rutile (TiO2), Pt_Ti center, charge -1, spin 1/2, about D2h symmetry, nucleus: O with 2 Ti at 1.87 to 1.88 Å and 1 Pt at 2.08 Å, 2.08 Å from the atom with the most spin, mean of 2 alike by PBEsol on HSE06 geometries -> isotropic part of the ¹⁷O hyperfine tensor -62.5 MHz, ¹⁷O dipolar hyperfine coupling T (A∥ = a_iso + 2T) -3.79 MHz, ¹⁷O CQ -5.03 MHz, atomic spin population (Voronoi partitioning) 0.044 electrons
ordered Hf0.5Zr0.5O2 (Pc, No. 7), N_O–Y_Zr complex, polar orthorhombic phase, Hf and Zr in alternate (001) planes, charge +1, spin 1/2, on the O site with 2 Hf and 1 Zr at a mean 2.11 Å, about C1 symmetry, nucleus: O with 2 Hf at 2.06 to 2.24 Å, 1 Zr at 2.15 Å and 1 Y at 2.34 Å, 2.77 Å from the atom with the most spin by HSE06 -> isotropic part of the ¹⁷O hyperfine tensor -2.92 MHz, ¹⁷O dipolar hyperfine coupling T (A∥ = a_iso + 2T) -1.99 MHz, ¹⁷O CQ 1.28 MHz, EFG asymmetry parameter η 0.84, atomic spin population (Voronoi partitioning) 0.009 electrons, p contribution to the site's PAW-sphere spin magnetisation 0.008 electrons
MgO (Fm-3m), Nb on Mg's site, charge +1, spin 1, about D4h symmetry, nucleus: O with 1 Nb at 2.11 Å and 5 Mg at 2.12 to 2.15 Å, 2.11 Å from the atom with the most spin, mean of 4 alike by r2SCAN on HSE06 geometries (remark: in a test radical the isotropic part was over 25% off the all-electron value) -> isotropic part of the ¹⁷O hyperfine tensor -2.71 MHz, ¹⁷O dipolar hyperfine coupling T (A∥ = a_iso + 2T) -3.75 MHz
alpha-Al2O3, Ga_Al–Ge_Al complex, charge 0, spin 1/2, about C3 symmetry, nucleus: O with 3 Al at 1.83 to 1.96 Å and 1 Ge at 1.97 Å, 1.97 Å from the atom with the most spin, mean of 3 alike by PBEsol on HSE06 geometries (remark: this charge is never the stable one) -> isotropic part of the ¹⁷O hyperfine tensor -120 MHz, ¹⁷O dipolar hyperfine coupling T (A∥ = a_iso + 2T) -18.6 MHz, ¹⁷O CQ 2.45 MHz, atomic spin population (Voronoi partitioning) 0.117 electrons
ZnO, S_O–V_O complex, charge +1, spin 1/2, about Cs symmetry, nucleus: O with 4 Zn at 1.93 to 2.00 Å, 1.93 Å from the atom with the most spin, mean of 2 alike by DD-PBE0 on HSE06 geometries (remark: this charge is never the stable one) -> isotropic part of the ¹⁷O hyperfine tensor -12.8 MHz, ¹⁷O dipolar hyperfine coupling T (A∥ = a_iso + 2T) -4.34 MHz, ¹⁷O CQ -1.49 MHz, atomic spin population (Voronoi partitioning) 0.026 electrons
β-Ga2O3, Li_Ga–S_O complex, charge +1, spin 1/2, on the Ga site with 4 O at a mean 1.84 Å and the O site with 3 Ga at a mean 1.91 Å, about C1 symmetry, nucleus: O with 3 Ga at 1.84 to 1.90 Å, 3.22 Å from the atom with the most spin by r2SCAN on HSE06 geometries (remark: this charge is never the stable one; in a test radical the isotropic part was over 25% off the all-electron value) -> isotropic part of the ¹⁷O hyperfine tensor -10.1 MHz, ¹⁷O dipolar hyperfine coupling T (A∥ = a_iso + 2T) -3.68 MHz
quartz (SiO2) (P3221, No. 154), Zr_Si–Cu_i complex, charge 0, spin 1/2, about C1 symmetry, nucleus: O with 2 Si at 1.63 to 1.64 Å and 1 Cu at 2.19 Å, 2.19 Å from the atom with the most spin by PBEsol on HSE06 geometries (remark: this charge is never the stable one) -> isotropic part of the ¹⁷O hyperfine tensor -34.5 MHz, ¹⁷O dipolar hyperfine coupling T (A∥ = a_iso + 2T) -2.43 MHz, ¹⁷O CQ -4.79 MHz, atomic spin population (Voronoi partitioning) 0.024 electrons
polar orthorhombic HfO2 (Pca21, No. 29), Ta_Hf center, charge 0, spin 1/2, about C1 symmetry, nucleus: O with 1 Ta at 2.02 Å and 2 Hf at 2.13 to 2.15 Å, 2.02 Å from the atom with the most spin by HSE06 (remark: the electron may be partly the host's own) -> isotropic part of the ¹⁷O hyperfine tensor 3.21 MHz, ¹⁷O dipolar hyperfine coupling T (A∥ = a_iso + 2T) -3.23 MHz, ¹⁷O CQ 2.57 MHz, EFG asymmetry parameter η 0.25, atomic spin population (Voronoi partitioning) 0.037 electrons, p contribution to the site's PAW-sphere spin magnetisation 0.003 electrons
tetragonal SrTiO3 (I4/mcm, No. 140), vanadium substituting for titanium, charge -1, spin 1, about C1 symmetry, nucleus: O with 1 Ti at 1.88 Å, 1 V at 1.99 Å and 3 Sr at 2.66 to 2.76 Å, 1.99 Å from the atom with the most spin, mean of 2 alike by PBEsol on HSE06 geometries (remark: some of the distortion may be the host's own) -> isotropic part of the ¹⁷O hyperfine tensor 2.93 MHz, ¹⁷O dipolar hyperfine coupling T (A∥ = a_iso + 2T) -0.74 MHz, ¹⁷O CQ -0.98 MHz, atomic spin population (Voronoi partitioning) 0.003 electrons
m-ZrO2, Al_Zr–Cl_O complex, charge -1, spin 1/2, on the O site with 3 Zr at a mean 2.09 Å, about C1 symmetry, nucleus: O with 4 Zr at 2.12 to 2.30 Å, 2.12 Å from the atom with the most spin by PBEsol on HSE06 geometries -> isotropic part of the ¹⁷O hyperfine tensor 2.03 MHz, ¹⁷O dipolar hyperfine coupling T (A∥ = a_iso + 2T) -5.49 MHz, ¹⁷O CQ 0.29 MHz, atomic spin population (Voronoi partitioning) 0.065 electrons
rutile GeO2 (P42/mnm), Rh on Ge's site, charge +1, spin 1, about D2h symmetry, nucleus: O with 3 Ge at 1.88 to 1.91 Å, 3.45 Å from the atom with the most spin, mean of 4 alike by r2SCAN on HSE06 geometries (remark: in a test radical the isotropic part was over 25% off the all-electron value) -> isotropic part of the ¹⁷O hyperfine tensor -2.10 MHz, ¹⁷O dipolar hyperfine coupling T (A∥ = a_iso + 2T) -0.57 MHz
cubic Y2O3 (Ia-3), Ca on Y's site next to Zr on Y's site, charge +1, spin 1/2, on the Y site with 6 O at a mean 2.28 Å and the Y site with 6 O at a mean 2.28 Å, about C1 symmetry, nucleus: O with 3 Y at 2.24 to 2.29 Å and 1 Ca at 2.35 Å, 2.95 Å from the atom with the most spin by PBEsol on HSE06 geometries -> isotropic part of the ¹⁷O hyperfine tensor -1.67 MHz, ¹⁷O dipolar hyperfine coupling T (A∥ = a_iso + 2T) -7.15 MHz, ¹⁷O CQ 0.95 MHz, atomic spin population (Voronoi partitioning) 0.047 electrons
ZnGaInO₄ (P2/m, monoclinic), Tc substitutional on Ga, Ga and Zn ordered in rows, charge 0, spin 2, about Cs symmetry, nucleus: O with 1 Ga at 1.84 Å, 1 Zn at 1.99 Å and 1 Tc at 2.03 Å, 2.03 Å from the atom with the most spin, mean of 2 alike by HSE06 -> isotropic part of the ¹⁷O hyperfine tensor -9.24 MHz, ¹⁷O dipolar hyperfine coupling T (A∥ = a_iso + 2T) 1.12 MHz, ¹⁷O CQ 4.02 MHz, EFG asymmetry parameter η 0.50, atomic spin population (Voronoi partitioning) 0.148 electrons, s-orbital spin population in the atom's PAW sphere 0.004 electrons
hexagonal La2O3 (P-3m1), Ti on La's site, charge +2, spin 1/2, about Cs symmetry, nucleus: O with 1 Ti at 1.83 Å and 3 La at 2.57 to 2.79 Å, 2.97 Å from the atom with the most spin, mean of 2 alike by DD-PBE0 on HSE06 geometries -> isotropic part of the ¹⁷O hyperfine tensor -5.04 MHz, ¹⁷O dipolar hyperfine coupling T (A∥ = a_iso + 2T) -5.59 MHz, ¹⁷O CQ -0.98 MHz, atomic spin population (Voronoi partitioning) 0.031 electrons